Simulation summary

r2SCAN+rVV10 predicts that single Pd adatom on a freestanding 1T-ZrSe2 monolayer (remark: not checked against measurements) has a binding energy of the free neutral atom to the sheet (positive if bound) of 3.90 eV.
rev-vdW-DF2 predicts that an adsorbed Al atom on an isolated single layer of 2D arsenic in the buckled honeycomb phase (remark: depends on the cell's size; not checked against measurements) has a binding energy of the free neutral atom to the sheet (positive if bound) of 1.52 eV.